Calculated properties

Compound, Symmetry, System, Functional, Remark, Result
V4MoAl, P4/mmm, -, MACE-MPA-0 (machine-learned potential), -, formation energy from the elements -0.09 eV per atom
D022-Mn3Ga, -, uniaxial [001] strain of -1%, DFT (r2SCAN), without LO-TO splitting, highest phonon wavenumber at q = 0 (without LO–TO splitting) 257 cm⁻¹
Mg4TeSe3, Pm-3m, -, rSCAN, doubtful: it includes the strain energy of another functional's geometry, MgSe–MgTe mixing energy (Fm-3m endmembers as reference) 46.85 meV/atom
hexagonal TiNiIn, P63/mmc, -, hybrid DFT (HSE06), -, bulk modulus K 133 GPa
Sc2PAs, R-3m, -, PET-OMAD-S (machine-learned potential), -, bulk modulus K 90 GPa
KAu2PSe4, I222, at 1.5 GPa, GW (G₀W₀@r2SCAN), -, calculated band gap 1.83 eV
tetragonal RhCdAuZn3, I4/mmm, -, HISS, -, average volume per atom 15.5 Å³/atom
monoclinic CdHg2MgS4, Cm, -, hybrid DFT (HSE06), -, avg. NN distance at the Mg site (4 neighbors) 2.464 Å